Calculated properties

Q: What does r²SCAN+rVV10 give for a free-standing (101) slab of polar orthorhombic (Pca21) ZrO2 with 8 cation layers (bulk polarization along c, 1×2 supercell, F⁻ bound to the positive termination and F in place of O on the negative one, 1 of each per 74 Å² cell) (remark: not checked against measurements)?
A: The bulk-referenced out-of-plane strain between cation planes 7 and 8 (labeled from the face with positive bound polarization charge) is -10.6 %.